First-principles data

Task: estimate the DFT (r2SCAN) result for the (001) surface of Sn4CuAu2 in C2/m (17.6 Å thick film).
Answer: average distance from each atom to its closest neighbor 2.698 Å, slab thickness between the outermost nuclei 15.16 Å and shortest interatomic distance 2.655 Å

Q: What does PBEsol+D3 give for Ag2ZnSnS4 (silver zinc tin sulfide) in Pmc21 (remark: doubtful: it includes the strain energy of another functional's geometry)?
A: The formation energy from the elements is -0.37 eV per atom.

Q: What does DFT (PBEsol) give for ordered Ga0.5Al0.5Cl2 in P21/c?
A: The formation energy from the elements is -1.31 eV per atom.

Q: What does DFT (PBEsol) give for Mg6Rh2Pt in P-3m1?
A: The density of states N(E) averaged over approximately EF ± 0.4 eV is 0.333 states/eV per atom.

Q: What does hybrid DFT (HSE06) give for a Te-on-Cl substitution (6-fold site) in ordered Cs0.5Li0.5Cl in P4/nmm (sublattice concentration 1/16) (remark: doubtful: it includes the strain energy of another functional's geometry)?
A: The substitutional energy is 3.75 eV.

Task: estimate the DFT (PBEsol) result for Mn2Ni3Cu3 in R32.
Answer: net spin moment 0.98 μB/atom

Task: estimate the hybrid DFT (HSE06) result for the (0001) surface of Ir3Ta in R-3m (17.8 Å thick film).
Answer: calculated band gap 0.00 eV

Task: estimate the DFT (PBEsol) result for the (001) surface of Zr8La in I4/mmm (4.5 Å thick film).
Answer: WF 3.74 eV